Simulation summary

- actinium protactinium oxide AcPaO4 in Cmc21, orthorhombic, (110)-oriented surface: r²SCAN+rVV10 surface energy γ 1.17 J/m2
- Zn2P2SeS5 in C2/m: HSE06+D3 total magnetic moment per atom 0.00 μB/atom
- malanite (CuPt2S4), (111)-oriented surface: r2SCAN surface energy γ 0.54 J/m2
- KLi2Sb in P63/mmc: r2SCAN cell volume per atom 28.5 A^3/atom
- K3AlO3 in C2/m: HSE06 computed smallest valence-to-conduction band separation at the same k-point 4.62 eV
- zirconium tin bromide ZrSnBr6 in R-3, rhombohedral: r²SCAN+rVV10 cell volume per atom 31.5 A^3/atom
- AgAuO2 in C2/m: r²SCAN+rVV10 density ρ 10.01 g/cm³, cohesive energy 3.37 eV/atom
- C2IPSc4 in R-3m, rhombohedral: r²SCAN+rVV10 enthalpy of formation -1.05 eV/atom